DFT results

- Mg2Sc2Ag3 (space group R-3m), on the lattice of Mg2Sc2Pt3: hybrid DFT (HSE06) DOS near E$_{F}$ (about ±0.2 eV) 0.393 states/eV per atom
- F$_{6}$O$_{2}$Rh (space group P$\bar{1}$), under 8 GPa pressure: rVV10 maximum spin magnetic moment on a single atom 1.070 μB
- Ag$_{2}$Co$_{5}$ (space group I4/mmm): DFT-PBEsol DOS near E$_{F}$ (about ±0.2 eV) 1.115 states/eV per atom, degree of spin polarisation around E$_{F}$ -72.07 %, shear modulus (VRH average) 62.26 GPa, VRH Young's modulus 167.5 GPa, elastic stiffness c11 284.9 GPa, elastic stiffness c12 89.67 GPa
- In$_{4}$N$_{5}$Sc (space group I4/m): RPA@r2SCAN formation energy -0.3 eV atom⁻¹